First-principles data

organosilicate glass (SiCOH) with CH2 as a quarter of its bridges (modelled as Si32C16O48H32), one Xe atom, at one cell's bottleneck, in a ring of 10 Si, 3 C and 7 O atoms, centred 1.27 Å from the nearest atom of the undisturbed glass, closest contact Xe to H 2.57 Å, at the transition state; r²SCAN+rVV10 (remark: the glass is a bond-switching model); Bader charge of Xe 0.04 e; largest displacement of an atom of the glass 1.98 Å; strain energy of the glass 1.44 eV
hydroxylated (-111) face of monoclinic-phase HfO2 bearing 2.3 terminal and 2.3 bridging OH groups per square nanometer, Xe atom (bonded to Hf of the surface) of reacted XeF2 (split into Xe (on Hf) and 2 × F (on Hf)), adsorbed at an areal density of 0.76/nm²; r²SCAN on r²SCAN+rVV10 geometries (remark: other products may be lower); Bader charge of Xe (ground state) 0.03 e; Bader charge of Xe (with the core hole, counting its charge) 0.95 e; adsorbate's gain of Bader electrons with the core hole (which overstates the charge transfer) 0.09
sp²-bonded amorphous phase of BN, one Xe atom, static structure, most stable location in one simulation box, center-to-nearest-atom distance in undisturbed glass: 2.82 Å, shortest contact: Xe···N 3.09 Å; r²SCAN+rVV10 (remark: the glass is a bond-switching model); Bader charge of Xe 0.05 e; largest displacement of an atom of the glass 0.28 Å; strain energy of the glass 0.20 eV
SiO2 in non-crystalline form, one Xe atom, transition-state structure in the ring of 7 Si and 7 O forming one cell's limiting constriction, whose centre lies 2.19 Å from the nearest atom of the undistorted network, shortest contact 2.71 Å from guest Xe to host O; r²SCAN+rVV10 (remark: a learned potential made the glass); Bader charge of Xe 0.05 e; largest displacement of an atom of the glass 0.56 Å; strain energy of the glass 1.17 eV
Si-face 4H-SiC(0001) with 1 ML of H in on-top sites, Xe atom (no bond to the surface) of reacted XeF2 (split into Xe (with no bond to the surface), HF (with H from the slab, with no bond to the surface) and F (on Si)), adsorbed at an areal density of 1.02/nm²; r²SCAN on r²SCAN+rVV10 geometries (remark: other products may be lower); Bader charge of Xe (ground state) 0.01 e; Bader charge of Xe (with the core hole, counting its charge) 0.98 e; adsorbate's gain of Bader electrons with the core hole (which overstates the charge transfer) 0.05
fluorosilicate glass (SiOF) with 7% F (modelled as Si36F8O68), one Xe atom, at one cell's bottleneck, in a ring of 11 Si and 11 O atoms, centred 1.55 Å from the nearest atom of the undisturbed glass, closest contact Xe to F 2.80 Å, at the transition state; r²SCAN+rVV10 (remark: the glass is a bond-switching model); Bader charge of Xe 0.08 e; largest displacement of an atom of the glass 1.26 Å; strain energy of the glass 1.20 eV
organosilicate glass (SiCOH) with CH3/Si = 2/3 (Si27C18O45H54 model), one Xe atom, static structure, most stable location in one simulation box, center-to-nearest-atom distance in undisturbed glass: 3.21 Å, shortest contact: Xe···H 3.30 Å; r²SCAN+rVV10 (remark: the glass is a bond-switching model); Bader charge of Xe 0.02 e; largest displacement of an atom of the glass 0.12 Å; strain energy of the glass 0.01 eV
clean InP(110), Xe atom (no bond to the surface) of reacted XeF2 (split into Xe (with no bond to the surface), F (on P) and F (on In)), adsorbed at an areal density of 0.68/nm²; r²SCAN on r²SCAN+rVV10 geometries (remark: other products may be lower); Bader charge of Xe (ground state) 0.04 e; Bader charge of Xe (with the core hole, counting its charge) 0.92 e; adsorbate's gain of Bader electrons with the core hole (which overstates the charge transfer) 0.14
bare NiAl(110), Xe atom (no bond to the surface) of reacted XeF2 (split into Xe (with no bond to the surface) and 2 × F (on Al)), coverage 1.08 per nm²; r²SCAN on r²SCAN+rVV10 geometries (remark: other products may be lower; the hole is probably overscreened in this small cell); Bader charge of Xe (with the core hole, counting its charge) 0.88 e; adsorbate's gain of Bader electrons with the core hole (which overstates the charge transfer) 0.20
B/P co-doped amorphous silica (3 B and 2 P per 14 Si, Si28B6P4O75 supercell), one Xe atom, static structure, most stable location in one simulation box, center-to-nearest-atom distance in undisturbed glass: 3.08 Å, shortest contact: Xe···O 3.29 Å; r²SCAN+rVV10 (remark: the glass is a bond-switching model); Bader charge of Xe 0.05 e; largest displacement of an atom of the glass 0.21 Å; strain energy of the glass 0.05 eV
amorphous SiOCN with 11 at.% H (Si40O40N18C10H14 model), one Xe atom, static structure, most stable location in one simulation box, center-to-nearest-atom distance in undisturbed glass: 2.82 Å, shortest contact: Xe···H 2.84 Å; r²SCAN+rVV10 (remark: the glass is a bond-switching model); Bader charge of Xe 0.04 e; largest displacement of an atom of the glass 0.10 Å; strain energy of the glass 0.03 eV
methylated silica glass (SiCOH) with equal numbers of methyl groups and Si atoms (simulation cell Si22C22O33H66), one Xe atom, static structure, most stable location in one simulation box, center-to-nearest-atom distance in undisturbed glass: 2.66 Å, shortest contact: Xe···H 2.84 Å; r²SCAN+rVV10 (remark: the glass is a bond-switching model); Bader charge of Xe 0.04 e; largest displacement of an atom of the glass 0.52 Å; strain energy of the glass 0.09 eV
non-crystalline silicon oxycarbide containing 9 atom % C but no H (simulation cell Si42C10O64), one Xe atom, static structure, most stable location in one simulation box, center-to-nearest-atom distance in undisturbed glass: 3.56 Å, shortest contact: Xe···O 3.57 Å; r²SCAN+rVV10 (remark: the glass is a bond-switching model); Bader charge of Xe 0.03 e; largest displacement of an atom of the glass 0.02 Å; strain energy of the glass 0.00 eV
amorphous SiC:H dielectric whose H atomic fraction is 42% (represented by Si40C44H60), one Xe atom, saddle point at a single cell's diffusion bottleneck, whose center is 1.04 Å from the closest atom of the guest-free glass, closest contact d(Xe–H) = 2.36 Å; r²SCAN+rVV10 (remark: the glass is a bond-switching model; the top is approximate, as no saddle converged); Bader charge of Xe 0.04 e; largest displacement of an atom of the glass 1.59 Å; strain energy of the glass 2.52 eV
2×1-reconstructed Si(100) slab with both atoms of every dimer singly Cl-terminated, Xe atom (no bond to the surface) of reacted XeF2 (split into Xe (with no bond to the surface) and 2 × F (on Si)), adsorbed at an areal density of 0.85/nm²; r²SCAN on r²SCAN+rVV10 geometries (remark: other products may be lower); Bader charge of Xe (ground state) 0.01 e; Bader charge of Xe (with the core hole, counting its charge) 0.98 e; adsorbate's gain of Bader electrons with the core hole (which overstates the charge transfer) 0.04
pristine surface of amorphous InGaZnO4, Xe atom (bonded to Zn of the surface) of reacted XeF2 (split into Xe (on Zn) and 2 × F (on Ga)), adsorbed at an areal density of 0.86/nm²; r²SCAN on r²SCAN+rVV10 geometries (remark: one small patch, and a learned potential made the glass; other products may be lower); Bader charge of Xe (ground state) 0.07 e; Bader charge of Xe (with the core hole, counting its charge) 0.95 e; adsorbate's gain of Bader electrons with the core hole (which overstates the charge transfer) 0.11